DFT results

| formula | space group | case | theory | remark | substitution energy [eV] |
|---|---|---|---|---|---|
| K2BaTa3O9 | P-3m1 | Nb on the Ta site (Nb_{Ta}) (site 2 of 2), 1 in 6 | DFT (LDA) | doubtful: it includes the strain energy of another functional's geometry | 0.86 |
| AgZn2InTe4 | I-42m | Cd on the In site (Cd_{In}), 1 in 4 | DFT-PBEsol | - | 0.36 |